Pd3Au7 [#12]
functional: DFT (r2SCAN)
mass per unit volume: 16.91 g cm⁻³
decomposition energy (negative if stable): 11 meV/atom
E_coh per atom: 3.72 eV/atom
electronic DOS g(EF): 0.32 per eV per atom

Rb2SrSb4O12 [#148]
functional: r2SCAN+rVV10
mass per unit volume: 5.34 g cm⁻³
decomposition energy (negative if stable): 4 meV/atom
E_coh per atom: 4.53 eV/atom

V2MoO7 [#2]
functional: r2SCAN+U
mass per unit volume: 4.17 g cm⁻³
decomposition energy (negative if stable): 57 meV/atom
electronic DOS g(EF): 0.05 per eV per atom

VFe3B4 [#59]
functional: DFT (r2SCAN)
mass per unit volume: 6.54 g cm⁻³
decomposition energy (negative if stable): 34 meV/atom
E_coh per atom: 5.84 eV/atom
electronic DOS g(EF): 0.44 per eV per atom

Rb2GeBr4 [#62]
functional: DFT (r2SCAN)
mass per unit volume: 3.65 g cm⁻³
E_coh per atom: 2.94 eV/atom

Ra2P2S6 [#157], without spin polarization
functional: r2SCAN+rVV10
mass per unit volume: 4.60 g cm⁻³
E_coh per atom: 4.24 eV/atom

Zn(OH)F [#62]
functional: r2SCAN+rVV10
mass per unit volume: 4.60 g cm⁻³
E_coh per atom: 3.79 eV/atom

PbY2Te4 [#166]
functional: r2SCAN+rVV10
mass per unit volume: 6.13 g cm⁻³
E_coh per atom: 4.39 eV/atom

YGaN [#129]
functional: DFT (r2SCAN)
mass per unit volume: 6.25 g cm⁻³
E_coh per atom: 5.08 eV/atom
electronic DOS g(EF): 0.249 per eV per atom

AsPO5 [#15]
functional: r2SCAN+rVV10
mass per unit volume: 4.20 g cm⁻³
decomposition energy (negative if stable): 8 meV/atom
E_coh per atom: 4.74 eV/atom

Cm3TaO7 [#40]
functional: DFT (r2SCAN)
mass per unit volume: 10.82 g cm⁻³
decomposition energy (negative if stable): -25 meV/atom
E_coh per atom: 7.04 eV/atom

LiCuO2 [#11]
functional: r2SCAN+U
mass per unit volume: 4.53 g cm⁻³
decomposition energy (negative if stable): 24 meV/atom